Sr2CuSO2 (space group Immm) by MS-PBEl -> density of states within about 0.4 eV of the Fermi energy 0.141 states/eV per atom
Sr2PdCu4Sb3 (space group C222), Ga substituting for Sb (4-fold site), 1 in 9 by HSE06 -> density of states within about 0.4 eV of the Fermi energy 0.228 states/eV per atom
Y5AuSe4 (space group I4/m) by vdW-DF2 -> density of states within about 0.4 eV of the Fermi energy 0.548 states/eV per atom
Y7Ni2Te2 (space group Imm2) by r2SCAN+rVV10 -> density of states within about 0.4 eV of the Fermi energy 0.827 states/eV per atom